G0W0+BSE predicts that cubic barium zirconate (Pm-3m) (uniaxially strained by +1% along [001]) has a refractive index at λ = 589 nm from the Bethe–Salpeter equation of 2.240. r2SCAN meta-GGA predicts that SnSi7 (I-42m) has a V/N of 21.6 Å^3/atom. PBEsol+SOC gives Fe<sub>2</sub>Pd<sub>4</sub>CuPt (Cmmm) a DOS near E<sub>F</sub> (about ±0.4 eV) of 0.815 states/eV per atom, a maximum local spin moment of 3.204 μ_B and a maximum absolute local orbital moment of 0.097 μ_B. r2SCAN meta-GGA predicts that LuYO<sub>4</sub> (Cm) has a heat of formation of -3.22 eV/atom.